DFT results

Within HSE, hafnium-site gold (Au_Hf) in ZrHfO4 in #4 (an ordered alloy) (remark: spin-orbit coupling matters here, and is left out; less sure for a partly filled d or f shell; a charge may not be stable; the host's gap may be too narrow) is found to have an ε(+1/0) − Ev of 1.35 eV, a donor ionization energy (+1/0) of 4.39 eV, an acceptor ionization energy (0/-1) of 1.49 eV and an Ec − ε(0/-1) of 4.24 eV. Mo on Si's site in ZrSiO4 in I41/amd was studied in r²SCAN with HSE06 band edges (remark: a charge may not be stable; the carriers may be the host's own), where its lowest stable defect charge state equals -4 e. Within r²SCAN + T-matrix and Boltzmann transport, zinc-site manganese (Mn_Zn) in rhombohedral GaInZnO4 in #160 (ordered model, charge +3, 2 unpaired electrons, no free-carrier scattering, 1e20 defects/cm³, averaged over directions) (remark: this method missed its lab check on dopants that give free carriers; the defect's scattering is probably a little low; leaves out scattering by the defect's spin or reorientation; the real, disordered material conducts heat much less well) is found to have a κ_lat at 300 K with the defect modeled as a pure force-constant perturbation of 16.0 W m⁻¹ K⁻¹. Within GGA-PBEsol, the band of the antisymmetric Hf-Cl stretch of Cl bonded to Hf (one mode per cell) at the reacting site after the step O-H* + HfCl4 → O-HfCl3* + HCl on Si(100)-(2×1):H,OH (one of each per dimer, OH at the same end of every dimer in a row) (1.2 nm² cell) (remark: not checked against measurements; the product may have lower forms; less sure, as it couples to atoms that were held) is found to have an IR intensity per cell with the field normal to the surface of 23 km/mol. Within RPBE//rev-vdW-DF2, the surface reaction BH3(ads) + F(ads) → BH2(ads) + HF(ads) on Ru(0001) bearing 11.8 preadsorbed F per nm² (1.02 nm² cell) (remark: only an estimate, as no saddle converged) is found to have a ΔE‡ from the separately adsorbed reactants of 1.85 eV. A rhodium interstitial (Rh_i) in monoclinic HfO2 in #14 (charge 0, spin 1/2, about C1 symmetry, nucleus: Hf with 7 O at 2.04 to 2.24 Å, 4.05 Å from the atom with the most spin) was studied in HSE (remark: hardly checked against measurements for such a metal; this charge is never the stable one; the isotropic part lacks core polarization), where its ¹⁷⁷Hf principal hyperfine coupling constant (smallest in magnitude) equals 5.25 MHz, its ¹⁷⁷Hf HFC principal value Aii (second largest in magnitude) equals 5.37 MHz and its largest-magnitude principal value of the ¹⁷⁷Hf hyperfine tensor equals 7.70 MHz. Rh(CH2CHCH2)(CO)2(ads) → Rh(CH2CHCH)(CO)2(ads) + H(ads) on Si-terminated RhSi(011), MnP structure with axes b < a < c, at an Rh precoverage of 20.2 nm⁻² (1.58 nm² cell) was studied in RPBE//rev-vdW-DF2 (remark: an adsorbed state may be short-lived; it may split as it lands; the barrier may be too high, as the path starts above the reactants' lowest state), where its activation barrier relative to the adsorbed reactant equals 0.83 eV. The reaction Ca-O + NH3 → Ca-NH2 + H-O of one molecule with one Ca-O bond in CaMgSi2O6 (amorphous) (at one 2.38 Å bond picked for a low transition state, with the attacked Ca bonded to 5 O, and the leaving O to 1 Si and 3 Ca at angles of 112°, 118° and 136° to the bond) was studied in PBE0-D3(BJ) on r²SCAN+rVV10 geometries (remark: not checked against measurements; a learned potential made the glass; other bonds change too; the search is unsure in glasses with a metal), where its energy of the pre-reaction complex relative to the gas-phase molecule and the bare glass equals -0.06 eV.